Relaxed structures from a DFT study of acetylacetone (enol) adsorbed on hydroxylated α-Al2O3(1-102), with 4.1 terminal OH and 4.1 bridging OH per nm²

They can include metastable forms and reference structures, such as a clean host or a free molecule. Learned potentials proposed many of the starting structures, and made any amorphous part.

A slab (Al60C5H28O102), relaxed in r2SCAN+rVV10 with the first 65 atoms held:
195
Lattice="10.7983 0 0 0.6738 11.2722 0 0 0 34" pbc="T T F"
H 9.309 0.597 5
H 5.128 2.852 5.002
H 0.938 5.106 5
H 7.551 7.364 5.001
H 3.372 9.616 5.002
O 9.184 0.006 5.743
O 5 2.26 5.744
O 0.815 4.515 5.743
O 7.428 6.771 5.744
O 3.245 9.024 5.744
H 6.199 1.309 6.363
H 2.016 3.564 6.362
H 8.631 5.818 6.363
H 4.444 8.073 6.362
H 11.059 10.328 6.363
O 6.59 0.655 7.027
O 2.405 2.909 7.026
O 9.019 5.164 7.027
O 4.834 7.418 7.027
O 0.65 9.673 7.026
O 1.938 0.255 7.116
O 8.552 2.51 7.116
O 4.368 4.764 7.116
O 10.981 7.018 7.116
O 6.796 9.273 7.116
Al 8.48 0.653 7.254
Al 4.296 2.907 7.255
Al 10.91 5.162 7.255
Al 6.725 7.416 7.255
Al 2.541 9.671 7.255
Al 1.013 1.689 7.575
Al 7.627 3.944 7.575
Al 3.443 6.198 7.575
Al 10.056 8.452 7.575
Al 5.872 10.707 7.576
O 10.252 0.896 8.113
O 4.387 1.123 8.067
O 6.068 3.151 8.114
O 0.202 3.378 8.067
O 1.883 5.405 8.114
O 6.816 5.633 8.067
O 8.497 7.659 8.114
O 2.631 7.887 8.067
O 4.312 9.914 8.114
O 9.245 10.141 8.067
Al 2.867 0.288 8.807
Al 9.481 2.543 8.807
Al 5.297 4.797 8.807
Al 1.112 7.052 8.807
Al 7.726 9.306 8.807
Al 6.195 1.466 8.877
Al 2.01 3.721 8.877
Al 8.624 5.976 8.878
Al 4.439 8.23 8.877
Al 11.053 10.484 8.877
O 7.992 1.322 9.22
O 1.819 1.793 9.235
O 3.807 3.576 9.22
O 8.433 4.047 9.235
O 10.421 5.831 9.22
O 4.249 6.301 9.235
O 6.236 8.085 9.22
O 10.862 8.556 9.235
O 2.051 10.34 9.22
O 6.678 10.811 9.236
O 10.098 2.153 10.538
O 5.912 4.407 10.536
O 1.727 6.663 10.535
O 8.339 8.919 10.537
O 4.152 11.173 10.539
O 5.492 1.719 10.558
O 1.308 3.974 10.558
O 7.922 6.232 10.556
O 3.736 8.487 10.558
O 10.351 10.74 10.558
Al 8.588 0.925 10.901
Al 1.111 2.058 10.933
Al 4.402 3.175 10.901
Al 7.72 4.311 10.93
Al 11.018 5.432 10.899
Al 3.535 6.567 10.929
Al 6.829 7.689 10.9
Al 10.148 8.826 10.929
Al 2.651 9.949 10.905
Al 5.957 11.08 10.929
O 7.096 0.096 11.635
O 1.233 0.35 11.622
O 2.914 2.345 11.636
O 7.845 2.599 11.614
O 9.528 4.601 11.628
O 3.66 4.853 11.608
O 5.341 6.857 11.626
O 10.274 7.113 11.607
O 1.157 9.115 11.63
O 6.088 9.368 11.611
Al 3.035 0.64 12.34
Al 6.356 1.766 12.347
Al 9.662 2.889 12.308
Al 2.168 4.022 12.343
Al 5.467 5.143 12.304
Al 8.784 6.283 12.332
Al 1.284 7.401 12.303
Al 4.594 8.538 12.339
Al 7.892 9.657 12.309
Al 11.217 10.789 12.345
O 4.847 0.543 12.708
O 9.45 0.972 12.684
O 0.67 2.789 12.711
O 5.267 3.224 12.68
O 7.277 5.054 12.697
O 1.081 5.482 12.678
O 3.09 7.304 12.698
O 7.693 7.741 12.682
O 9.702 9.56 12.704
O 3.511 9.996 12.69
O 6.948 1.369 14.043
O 8.94 3.157 13.996
O 2.768 3.632 14.023
O 4.75 5.411 13.992
O 9.378 5.888 14.015
O 0.565 7.664 13.995
O 5.195 8.131 14.016
O 7.171 9.929 14.007
O 1.01 10.397 14.028
O 2.36 0.896 14.055
Al 5.42 0.152 14.44
Al 8.753 1.232 14.36
Al 4.556 3.471 14.356
Al 7.896 4.665 14.422
Al 0.376 5.737 14.354
Al 3.702 6.912 14.425
Al 6.984 7.988 14.356
Al 10.319 9.162 14.424
Al 2.828 10.281 14.386
Al 1.309 2.38 14.45
O 4.704 1.804 15.14
O 6.378 3.836 15.144
O 0.504 4.063 15.121
O 7.12 6.311 15.123
O 2.929 8.562 15.117
O 9.54 10.816 15.121
O 10.559 1.569 15.178
O 2.184 6.083 15.168
O 8.795 8.335 15.169
O 4.62 10.556 15.195
Al 9.754 3.265 15.647
Al 5.561 5.51 15.644
Al 7.994 10.011 15.643
Al 1.375 7.771 15.65
Al 3.18 1.007 15.877
Al 6.473 2.081 15.949
Al 2.273 4.304 15.973
Al 8.889 6.55 15.978
Al 4.694 8.792 15.979
Al 11.307 11.05 15.963
O 2.173 2.465 16.129
O 8.82 4.693 16.116
O 4.635 6.937 16.112
O 11.231 9.192 16.119
O 6.389 0.181 16.158
O 8.361 2.038 16.196
O 4.173 4.293 16.201
O 10.778 6.552 16.205
O 6.595 8.809 16.218
O 2.379 11.027 16.223
H 8.743 1.383 16.86
H 4.593 3.658 16.863
H 0.367 5.902 16.868
H 6.981 8.155 16.88
H 2.721 10.347 16.866
O 9.932 0.393 17.503
O 5.886 2.796 17.485
O 1.593 4.962 17.5
O 8.195 7.18 17.505
O 3.965 9.291 17.541
O 3.927 0.749 17.564
H 6.61 11.14 17.658
H 3.763 8.54 18.103
H 10.313 10.992 18.121
H 5.661 2.217 18.213
H 1.453 4.364 18.234
H 8.024 6.536 18.193
H 1.727 1.804 18.32
O 6.936 10.779 18.561
C 3.494 0.691 18.748
H 1.448 0.206 18.971
C 2.089 1.089 19.058
C 6.239 10.915 19.65
C 4.324 0.229 19.793
H 1.999 1.468 20.075
H 7.113 9.264 20.637
H 3.911 0.239 20.792
C 6.938 10.325 20.829
H 7.918 10.791 20.942
H 6.368 10.441 21.746

A slab (Al60C5H28O102), relaxed in r2SCAN+rVV10 with the first 65 atoms held:
195
Lattice="10.7983 0 0 0.6738 11.2722 0 0 0 34" pbc="T T F"
H 9.309 0.597 5
H 5.128 2.852 5.002
H 0.938 5.106 5
H 7.551 7.364 5.001
H 3.372 9.616 5.002
O 9.184 0.006 5.743
O 5 2.26 5.744
O 0.815 4.515 5.743
O 7.428 6.771 5.744
O 3.245 9.024 5.744
H 6.199 1.309 6.363
H 2.016 3.564 6.362
H 8.631 5.818 6.363
H 4.444 8.073 6.362
H 11.059 10.328 6.363
O 6.59 0.655 7.027
O 2.405 2.909 7.026
O 9.019 5.164 7.027
O 4.834 7.418 7.027
O 0.65 9.673 7.026
O 1.938 0.255 7.116
O 8.552 2.51 7.116
O 4.368 4.764 7.116
O 10.981 7.018 7.116
O 6.796 9.273 7.116
Al 8.48 0.653 7.254
Al 4.296 2.907 7.255
Al 10.91 5.162 7.255
Al 6.725 7.416 7.255
Al 2.541 9.671 7.255
Al 1.013 1.689 7.575
Al 7.627 3.944 7.575
Al 3.443 6.198 7.575
Al 10.056 8.452 7.575
Al 5.872 10.707 7.576
O 10.252 0.896 8.113
O 4.387 1.123 8.067
O 6.068 3.151 8.114
O 0.202 3.378 8.067
O 1.883 5.405 8.114
O 6.816 5.633 8.067
O 8.497 7.659 8.114
O 2.631 7.887 8.067
O 4.312 9.914 8.114
O 9.245 10.141 8.067
Al 2.867 0.288 8.807
Al 9.481 2.543 8.807
Al 5.297 4.797 8.807
Al 1.112 7.052 8.807
Al 7.726 9.306 8.807
Al 6.195 1.466 8.877
Al 2.01 3.721 8.877
Al 8.624 5.976 8.878
Al 4.439 8.23 8.877
Al 11.053 10.484 8.877
O 7.992 1.322 9.22
O 1.819 1.793 9.235
O 3.807 3.576 9.22
O 8.433 4.047 9.235
O 10.421 5.831 9.22
O 4.249 6.301 9.235
O 6.236 8.085 9.22
O 10.862 8.556 9.235
O 2.051 10.34 9.22
O 6.678 10.811 9.236
O 10.097 2.153 10.536
O 5.911 4.408 10.535
O 1.725 6.665 10.537
O 8.338 8.919 10.539
O 4.157 11.171 10.539
O 5.492 1.719 10.558
O 1.308 3.978 10.557
O 7.921 6.232 10.557
O 3.736 8.486 10.558
O 10.351 10.737 10.557
Al 8.587 0.921 10.901
Al 1.106 2.057 10.931
Al 4.403 3.177 10.899
Al 7.72 4.313 10.929
Al 11.015 5.434 10.9
Al 3.533 6.572 10.928
Al 6.836 7.694 10.904
Al 10.143 8.826 10.929
Al 2.648 9.943 10.902
Al 5.968 11.075 10.933
O 7.098 0.091 11.635
O 1.232 0.346 11.616
O 2.914 2.347 11.629
O 7.845 2.6 11.608
O 9.526 4.603 11.628
O 3.659 4.858 11.606
O 5.341 6.861 11.63
O 10.273 7.114 11.612
O 1.157 9.114 11.634
O 6.091 9.367 11.62
Al 3.046 0.635 12.311
Al 6.353 1.769 12.342
Al 9.652 2.889 12.306
Al 2.17 4.029 12.334
Al 5.468 5.147 12.301
Al 8.78 6.283 12.34
Al 1.278 7.403 12.31
Al 4.603 8.535 12.344
Al 7.895 9.656 12.336
Al 11.215 10.784 12.348
O 4.853 0.537 12.714
O 9.451 0.971 12.68
O 0.664 2.799 12.7
O 5.263 3.228 12.678
O 7.275 5.05 12.697
O 1.08 5.487 12.683
O 3.087 7.307 12.703
O 7.696 7.739 12.688
O 9.707 9.562 12.708
O 3.51 9.991 12.684
O 2.33 0.905 14.003
O 6.953 1.382 14.019
O 8.934 3.156 13.995
O 2.765 3.635 14.018
O 4.745 5.412 13.99
O 9.379 5.875 14.02
O 0.558 7.675 14.009
O 5.194 8.143 14.027
O 7.217 9.908 14.045
O 1.011 10.39 14.041
Al 5.493 0.117 14.445
Al 8.74 1.217 14.354
Al 1.282 2.409 14.427
Al 4.562 3.484 14.354
Al 7.886 4.657 14.423
Al 0.373 5.735 14.359
Al 3.7 6.909 14.424
Al 7.013 8.027 14.383
Al 10.282 9.172 14.442
Al 2.814 10.252 14.362
O 10.557 1.582 15.149
O 4.691 1.817 15.141
O 0.505 4.058 15.126
O 7.116 6.31 15.116
O 2.925 8.563 15.124
O 9.562 10.824 15.14
O 6.37 3.834 15.157
O 2.179 6.081 15.171
O 8.806 8.304 15.194
O 4.616 10.586 15.177
Al 9.745 3.256 15.646
Al 5.559 5.521 15.637
Al 1.375 7.763 15.65
Al 3.143 1.011 15.661
Al 8.037 10.023 15.871
Al 6.448 2.033 15.968
Al 2.275 4.296 15.98
Al 8.88 6.54 15.977
Al 4.695 8.794 15.958
Al 11.328 11.093 15.956
O 6.358 0.2 16.102
O 2.203 2.44 16.117
O 8.814 4.681 16.12
O 4.616 6.937 16.115
O 8.348 2.044 16.218
O 4.168 4.3 16.208
O 10.778 6.554 16.22
O 6.564 8.77 16.217
O 11.242 9.202 16.157
O 2.42 11.057 16.203
H 8.774 1.399 16.868
H 4.556 3.647 16.865
H 0.365 5.901 16.882
H 6.907 8.099 16.869
H 2.797 10.404 16.868
O 10.067 0.549 17.487
O 5.724 2.599 17.515
O 1.585 4.928 17.506
O 8.163 7.048 17.542
O 4.014 9.404 17.508
O 8.748 9.793 17.572
H 10.652 8.881 17.743
H 7.984 6.311 18.127
H 3.752 8.727 18.135
H 6.298 2.976 18.182
H 1.437 4.287 18.203
H 10.549 11.255 18.234
H 6.187 9.883 18.539
H 6.226 0.184 18.561
O 10.995 8.531 18.623
C 8.308 9.878 18.754
C 6.971 10.47 19.028
C 10.313 8.756 19.712
C 9.103 9.409 19.826
H 6.768 10.531 20.095
H 11.136 7.129 20.782
H 8.703 9.508 20.824
C 11 8.205 20.915
H 1.2 8.642 20.995
H 10.444 8.396 21.828

A slab (Al60C5H28O102), relaxed in r2SCAN+rVV10 with the first 65 atoms held:
195
Lattice="10.7983 0 0 0.6738 11.2722 0 0 0 34" pbc="T T F"
H 9.309 0.597 5
H 5.128 2.852 5.002
H 0.938 5.106 5
H 7.551 7.364 5.001
H 3.372 9.616 5.002
O 9.184 0.006 5.743
O 5 2.26 5.744
O 0.815 4.515 5.743
O 7.428 6.771 5.744
O 3.245 9.024 5.744
H 6.199 1.309 6.363
H 2.016 3.564 6.362
H 8.631 5.818 6.363
H 4.444 8.073 6.362
H 11.059 10.328 6.363
O 6.59 0.655 7.027
O 2.405 2.909 7.026
O 9.019 5.164 7.027
O 4.834 7.418 7.027
O 0.65 9.673 7.026
O 1.938 0.255 7.116
O 8.552 2.51 7.116
O 4.368 4.764 7.116
O 10.981 7.018 7.116
O 6.796 9.273 7.116
Al 8.48 0.653 7.254
Al 4.296 2.907 7.255
Al 10.91 5.162 7.255
Al 6.725 7.416 7.255
Al 2.541 9.671 7.255
Al 1.013 1.689 7.575
Al 7.627 3.944 7.575
Al 3.443 6.198 7.575
Al 10.056 8.452 7.575
Al 5.872 10.707 7.576
O 10.252 0.896 8.113
O 4.387 1.123 8.067
O 6.068 3.151 8.114
O 0.202 3.378 8.067
O 1.883 5.405 8.114
O 6.816 5.633 8.067
O 8.497 7.659 8.114
O 2.631 7.887 8.067
O 4.312 9.914 8.114
O 9.245 10.141 8.067
Al 2.867 0.288 8.807
Al 9.481 2.543 8.807
Al 5.297 4.797 8.807
Al 1.112 7.052 8.807
Al 7.726 9.306 8.807
Al 6.195 1.466 8.877
Al 2.01 3.721 8.877
Al 8.624 5.976 8.878
Al 4.439 8.23 8.877
Al 11.053 10.484 8.877
O 7.992 1.322 9.22
O 1.819 1.793 9.235
O 3.807 3.576 9.22
O 8.433 4.047 9.235
O 10.421 5.831 9.22
O 4.249 6.301 9.235
O 6.236 8.085 9.22
O 10.862 8.556 9.235
O 2.051 10.34 9.22
O 6.678 10.811 9.236
O 10.097 2.152 10.536
O 5.911 4.409 10.535
O 1.725 6.665 10.537
O 8.337 8.919 10.539
O 4.157 11.171 10.538
O 5.493 1.719 10.558
O 1.308 3.978 10.556
O 7.921 6.233 10.558
O 3.737 8.486 10.558
O 10.35 10.737 10.557
Al 8.587 0.92 10.901
Al 1.106 2.057 10.93
Al 4.405 3.177 10.899
Al 7.72 4.313 10.929
Al 11.014 5.434 10.9
Al 3.535 6.571 10.928
Al 6.836 7.695 10.905
Al 10.142 8.826 10.929
Al 2.647 9.943 10.902
Al 5.969 11.076 10.933
O 7.099 0.091 11.636
O 1.232 0.345 11.614
O 2.915 2.347 11.628
O 7.844 2.599 11.608
O 9.526 4.603 11.626
O 3.661 4.859 11.607
O 5.342 6.861 11.63
O 10.273 7.114 11.611
O 1.157 9.114 11.635
O 6.092 9.368 11.622
Al 3.048 0.635 12.308
Al 6.353 1.768 12.343
Al 9.651 2.889 12.304
Al 2.17 4.029 12.331
Al 5.469 5.147 12.303
Al 8.779 6.284 12.339
Al 1.279 7.402 12.309
Al 4.603 8.534 12.345
Al 7.893 9.658 12.34
Al 11.215 10.784 12.347
O 4.854 0.535 12.711
O 9.452 0.97 12.68
O 0.664 2.8 12.697
O 5.265 3.228 12.678
O 7.275 5.05 12.698
O 1.08 5.487 12.682
O 3.088 7.306 12.704
O 7.696 7.742 12.691
O 9.706 9.561 12.708
O 3.511 9.99 12.684
O 2.327 0.903 13.996
O 6.953 1.378 14.023
O 8.934 3.157 13.992
O 2.764 3.634 14.015
O 4.75 5.41 13.995
O 9.38 5.877 14.016
O 0.558 7.675 14.007
O 5.195 8.143 14.028
O 1.008 10.387 14.042
O 7.218 9.914 14.055
Al 8.741 1.218 14.355
Al 1.283 2.411 14.421
Al 4.561 3.483 14.354
Al 7.887 4.658 14.425
Al 0.37 5.734 14.355
Al 3.706 6.908 14.424
Al 7.012 8.026 14.386
Al 10.279 9.17 14.439
Al 2.813 10.25 14.36
Al 5.494 0.125 14.45
O 10.563 1.583 15.143
O 4.689 1.809 15.121
O 0.507 4.057 15.123
O 7.114 6.308 15.117
O 2.927 8.562 15.12
O 9.563 10.823 15.14
O 6.369 3.829 15.169
O 2.181 6.081 15.169
O 8.806 8.302 15.196
O 4.619 10.587 15.178
Al 3.14 1.011 15.647
Al 9.746 3.256 15.644
Al 1.381 7.756 15.642
Al 5.56 5.517 15.651
Al 8.039 10.024 15.877
Al 11.332 11.101 15.948
Al 6.458 2.05 15.974
Al 2.275 4.296 15.978
Al 8.88 6.539 15.981
Al 4.693 8.796 15.963
O 6.358 0.21 16.129
O 2.207 2.439 16.115
O 8.821 4.683 16.112
O 4.617 6.938 16.119
O 8.358 2.039 16.201
O 4.164 4.298 16.205
O 10.78 6.556 16.22
O 6.564 8.773 16.223
O 11.248 9.2 16.157
O 2.421 11.056 16.195
H 8.779 1.405 16.863
H 4.551 3.648 16.868
H 0.369 5.901 16.88
H 6.906 8.092 16.866
H 2.804 10.402 16.86
O 10.073 0.545 17.483
O 5.779 2.708 17.5
O 1.582 4.927 17.505
O 8.149 7.038 17.543
O 3.992 9.413 17.503
O 8.79 9.768 17.562
H 10.818 8.908 17.657
H 7.949 6.287 18.106
H 3.699 8.741 18.122
H 5.638 2.109 18.234
H 1.409 4.283 18.193
H 10.526 11.243 18.216
H 6.573 10.793 18.318
O 11.154 8.577 18.569
C 8.364 9.719 18.748
H 6.33 9.193 18.979
C 6.953 10.089 19.058
C 10.465 8.736 19.66
C 9.211 9.295 19.797
H 6.856 10.474 20.073
H 0.638 7.163 20.69
H 8.806 9.324 20.798
C 11.195 8.216 20.853
H 1.346 8.746 20.954
H 10.619 8.323 21.768

A slab (Al60C5H28O102), relaxed in r2SCAN+rVV10 with the first 65 atoms held:
195
Lattice="10.7983 0 0 0.6738 11.2722 0 0 0 34" pbc="T T F"
H 9.309 0.597 5
H 5.128 2.852 5.002
H 0.938 5.106 5
H 7.551 7.364 5.001
H 3.372 9.616 5.002
O 9.184 0.006 5.743
O 5 2.26 5.744
O 0.815 4.515 5.743
O 7.428 6.771 5.744
O 3.245 9.024 5.744
H 6.199 1.309 6.363
H 2.016 3.564 6.362
H 8.631 5.818 6.363
H 4.444 8.073 6.362
H 11.059 10.328 6.363
O 6.59 0.655 7.027
O 2.405 2.909 7.026
O 9.019 5.164 7.027
O 4.834 7.418 7.027
O 0.65 9.673 7.026
O 1.938 0.255 7.116
O 8.552 2.51 7.116
O 4.368 4.764 7.116
O 10.981 7.018 7.116
O 6.796 9.273 7.116
Al 8.48 0.653 7.254
Al 4.296 2.907 7.255
Al 10.91 5.162 7.255
Al 6.725 7.416 7.255
Al 2.541 9.671 7.255
Al 1.013 1.689 7.575
Al 7.627 3.944 7.575
Al 3.443 6.198 7.575
Al 10.056 8.452 7.575
Al 5.872 10.707 7.576
O 10.252 0.896 8.113
O 4.387 1.123 8.067
O 6.068 3.151 8.114
O 0.202 3.378 8.067
O 1.883 5.405 8.114
O 6.816 5.633 8.067
O 8.497 7.659 8.114
O 2.631 7.887 8.067
O 4.312 9.914 8.114
O 9.245 10.141 8.067
Al 2.867 0.288 8.807
Al 9.481 2.543 8.807
Al 5.297 4.797 8.807
Al 1.112 7.052 8.807
Al 7.726 9.306 8.807
Al 6.195 1.466 8.877
Al 2.01 3.721 8.877
Al 8.624 5.976 8.878
Al 4.439 8.23 8.877
Al 11.053 10.484 8.877
O 7.992 1.322 9.22
O 1.819 1.793 9.235
O 3.807 3.576 9.22
O 8.433 4.047 9.235
O 10.421 5.831 9.22
O 4.249 6.301 9.235
O 6.236 8.085 9.22
O 10.862 8.556 9.235
O 2.051 10.34 9.22
O 6.678 10.811 9.236
O 10.096 2.152 10.536
O 5.91 4.408 10.535
O 1.725 6.665 10.537
O 8.338 8.919 10.539
O 4.158 11.172 10.539
O 5.492 1.719 10.559
O 1.308 3.977 10.556
O 7.921 6.233 10.557
O 3.737 8.486 10.557
O 10.35 10.737 10.558
Al 8.586 0.92 10.901
Al 1.106 2.058 10.93
Al 4.404 3.177 10.899
Al 7.719 4.314 10.929
Al 11.015 5.433 10.9
Al 3.534 6.572 10.928
Al 6.836 7.695 10.905
Al 10.143 8.826 10.929
Al 2.648 9.943 10.902
Al 5.969 11.076 10.933
O 7.098 0.092 11.636
O 1.232 0.347 11.615
O 2.914 2.348 11.63
O 7.844 2.6 11.607
O 9.526 4.602 11.626
O 3.659 4.858 11.607
O 5.341 6.861 11.629
O 10.273 7.113 11.61
O 1.156 9.114 11.634
O 6.091 9.368 11.62
Al 3.047 0.635 12.311
Al 6.354 1.769 12.344
Al 9.651 2.889 12.304
Al 2.17 4.028 12.334
Al 5.467 5.147 12.301
Al 8.779 6.284 12.338
Al 1.278 7.402 12.308
Al 4.603 8.535 12.344
Al 7.895 9.656 12.338
Al 11.215 10.785 12.347
O 4.854 0.537 12.715
O 9.45 0.97 12.679
O 0.663 2.8 12.699
O 5.263 3.228 12.679
O 7.273 5.051 12.695
O 1.08 5.485 12.681
O 3.087 7.307 12.702
O 7.696 7.74 12.688
O 9.707 9.563 12.712
O 3.511 9.992 12.684
O 2.329 0.906 14.004
O 6.955 1.383 14.022
O 8.929 3.157 13.993
O 2.764 3.631 14.021
O 4.744 5.412 13.991
O 9.378 5.873 14.016
O 0.558 7.669 14.003
O 5.194 8.143 14.027
O 7.219 9.909 14.047
O 1.012 10.395 14.037
Al 5.495 0.115 14.447
Al 8.743 1.215 14.354
Al 1.28 2.408 14.424
Al 4.563 3.485 14.355
Al 7.884 4.662 14.421
Al 0.371 5.737 14.355
Al 3.7 6.911 14.424
Al 7.013 8.029 14.385
Al 10.282 9.165 14.444
Al 2.813 10.251 14.36
O 10.556 1.588 15.142
O 4.689 1.818 15.143
O 0.507 4.06 15.126
O 7.114 6.31 15.113
O 2.925 8.563 15.122
O 6.369 3.835 15.158
O 2.178 6.081 15.169
O 8.802 8.303 15.195
O 4.613 10.588 15.177
O 9.565 10.831 15.158
Al 9.744 3.262 15.634
Al 5.559 5.523 15.638
Al 1.374 7.76 15.648
Al 3.142 1.01 15.661
Al 8.036 10.021 15.887
Al 6.445 2.034 15.968
Al 2.275 4.297 15.978
Al 8.875 6.543 15.983
Al 4.693 8.795 15.961
Al 11.324 11.072 15.953
O 6.357 0.202 16.103
O 2.196 2.437 16.127
O 8.814 4.682 16.118
O 4.613 6.937 16.116
O 11.243 9.195 16.131
O 8.352 2.048 16.231
O 4.167 4.3 16.208
O 10.774 6.553 16.218
O 6.559 8.771 16.22
O 2.418 11.061 16.215
H 8.762 1.403 16.878
H 4.559 3.647 16.864
H 0.355 5.906 16.885
H 6.902 8.104 16.878
H 2.803 10.396 16.867
O 10.057 0.424 17.53
O 5.722 2.606 17.514
O 1.589 4.934 17.504
O 8.147 7.048 17.539
O 4.005 9.415 17.504
O 8.742 9.785 17.576
H 10.635 8.979 17.8
H 10.722 0.914 18.019
H 7.988 6.326 18.149
H 3.744 8.748 18.142
H 6.297 2.987 18.178
H 1.512 4.338 18.249
H 6.213 10.008 18.533
H 6.298 0.29 18.58
O 11.012 8.618 18.651
C 8.335 9.94 18.761
C 7.01 10.567 19.032
C 10.345 8.866 19.744
C 9.13 9.505 19.845
H 6.805 10.626 20.099
H 0.449 7.293 20.836
H 8.735 9.641 20.841
C 11.056 8.361 20.953
H 1.231 8.851 21.032
H 10.487 8.534 21.863

A slab (Al60C5H28O102), relaxed in r2SCAN+rVV10 with the first 65 atoms held:
195
Lattice="10.7983 0 0 0.6738 11.2722 0 0 0 34" pbc="T T F"
H 9.309 0.597 5
H 5.128 2.852 5.002
H 0.938 5.106 5
H 7.551 7.364 5.001
H 3.372 9.616 5.002
O 9.184 0.006 5.743
O 5 2.26 5.744
O 0.815 4.515 5.743
O 7.428 6.771 5.744
O 3.245 9.024 5.744
H 6.199 1.309 6.363
H 2.016 3.564 6.362
H 8.631 5.818 6.363
H 4.444 8.073 6.362
H 11.059 10.328 6.363
O 6.59 0.655 7.027
O 2.405 2.909 7.026
O 9.019 5.164 7.027
O 4.834 7.418 7.027
O 0.65 9.673 7.026
O 1.938 0.255 7.116
O 8.552 2.51 7.116
O 4.368 4.764 7.116
O 10.981 7.018 7.116
O 6.796 9.273 7.116
Al 8.48 0.653 7.254
Al 4.296 2.907 7.255
Al 10.91 5.162 7.255
Al 6.725 7.416 7.255
Al 2.541 9.671 7.255
Al 1.013 1.689 7.575
Al 7.627 3.944 7.575
Al 3.443 6.198 7.575
Al 10.056 8.452 7.575
Al 5.872 10.707 7.576
O 10.252 0.896 8.113
O 4.387 1.123 8.067
O 6.068 3.151 8.114
O 0.202 3.378 8.067
O 1.883 5.405 8.114
O 6.816 5.633 8.067
O 8.497 7.659 8.114
O 2.631 7.887 8.067
O 4.312 9.914 8.114
O 9.245 10.141 8.067
Al 2.867 0.288 8.807
Al 9.481 2.543 8.807
Al 5.297 4.797 8.807
Al 1.112 7.052 8.807
Al 7.726 9.306 8.807
Al 6.195 1.466 8.877
Al 2.01 3.721 8.877
Al 8.624 5.976 8.878
Al 4.439 8.23 8.877
Al 11.053 10.484 8.877
O 7.992 1.322 9.22
O 1.819 1.793 9.235
O 3.807 3.576 9.22
O 8.433 4.047 9.235
O 10.421 5.831 9.22
O 4.249 6.301 9.235
O 6.236 8.085 9.22
O 10.862 8.556 9.235
O 2.051 10.34 9.22
O 6.678 10.811 9.236
O 10.096 2.155 10.54
O 5.908 4.409 10.535
O 1.729 6.659 10.539
O 8.341 8.921 10.534
O 4.154 11.174 10.537
O 5.492 1.72 10.558
O 1.309 3.974 10.561
O 7.921 6.233 10.554
O 3.734 8.484 10.559
O 10.35 10.739 10.559
Al 8.591 0.929 10.905
Al 1.103 2.062 10.929
Al 4.41 3.183 10.903
Al 7.715 4.309 10.927
Al 11.017 5.43 10.9
Al 3.537 6.565 10.933
Al 6.828 7.69 10.899
Al 10.15 8.822 10.929
Al 2.644 9.944 10.9
Al 5.963 11.081 10.929
O 7.097 0.096 11.632
O 1.229 0.35 11.609
O 2.913 2.353 11.637
O 7.845 2.599 11.614
O 9.528 4.601 11.628
O 3.663 4.857 11.621
O 5.341 6.858 11.635
O 10.28 7.11 11.604
O 1.157 9.11 11.63
O 6.085 9.369 11.608
Al 3.035 0.639 12.307
Al 6.359 1.769 12.347
Al 9.651 2.892 12.33
Al 2.176 4.02 12.348
Al 5.463 5.152 12.333
Al 8.781 6.284 12.322
Al 1.289 7.397 12.309
Al 4.588 8.537 12.336
Al 7.898 9.657 12.301
Al 11.209 10.79 12.34
O 4.844 0.543 12.708
O 9.457 0.971 12.69
O 0.667 2.799 12.719
O 5.268 3.228 12.68
O 7.277 5.041 12.686
O 1.087 5.479 12.688
O 3.094 7.298 12.715
O 7.693 7.745 12.667
O 9.702 9.554 12.706
O 3.504 9.996 12.68
O 2.311 0.903 13.998
O 6.957 1.368 14.031
O 8.969 3.136 14.022
O 2.782 3.652 14.039
O 4.779 5.409 14.047
O 9.385 5.918 13.988
O 0.568 7.662 14.005
O 5.181 8.159 14.017
O 7.176 9.915 14.001
O 1.005 10.385 14.019
Al 0.359 5.728 14.347
Al 6.964 8.001 14.327
Al 5.453 0.147 14.43
Al 8.782 1.272 14.39
Al 1.22 2.375 14.449
Al 4.614 3.52 14.373
Al 7.867 4.593 14.389
Al 10.317 9.176 14.438
Al 2.796 10.249 14.355
Al 3.749 6.895 14.452
O 4.686 1.805 15.139
O 6.353 3.783 15.149
O 7.095 6.35 15.06
O 2.932 8.573 15.124
O 9.548 10.82 15.129
O 10.551 1.554 15.224
O 0.518 4.076 15.164
O 2.186 6.086 15.212
O 8.789 8.344 15.201
O 4.607 10.594 15.172
Al 3.126 1.005 15.647
Al 1.386 7.777 15.64
Al 7.991 10.03 15.651
Al 2.311 4.267 15.835
Al 8.827 6.521 15.849
Al 6.468 2.025 15.938
Al 9.759 3.307 15.911
Al 5.651 5.539 15.873
O 8.713 4.716 15.983
Al 4.68 8.82 15.982
Al 11.31 11.059 16.007
O 6.376 0.174 16.123
O 2.201 2.433 16.106
O 4.618 6.98 16.133
O 11.251 9.193 16.128
O 8.332 2.027 16.236
O 4.142 4.301 16.244
O 10.722 6.571 16.185
O 6.583 8.821 16.229
O 2.405 11.062 16.216
H 8.684 1.364 16.896
H 4.465 3.616 16.879
H 10.914 5.976 16.923
H 6.908 8.144 16.863
H 2.795 10.414 16.88
O 5.844 2.652 17.524
O 8.195 6.82 17.517
O 4.006 9.468 17.511
O 9.915 0.332 17.55
O 1.687 4.698 17.597
O 6.433 5.219 17.563
O 10.271 3.675 17.663
H 6.44 4.238 17.729
H 0.779 4.155 17.762
H 5.831 2.026 18.25
H 3.862 8.857 18.234
H 10.425 10.91 18.191
H 2.307 4.513 18.308
C 7.622 5.895 18.32
C 9.459 3.881 18.732
C 8.436 4.752 18.945
H 6.229 7.371 19.008
C 6.903 6.634 19.447
H 9.852 1.927 19.463
C 9.863 2.951 19.845
H 8.045 4.589 19.945
H 10.898 3.159 20.138
H 6.323 5.952 20.068
H 7.64 7.149 20.065
H 9.23 3.035 20.726
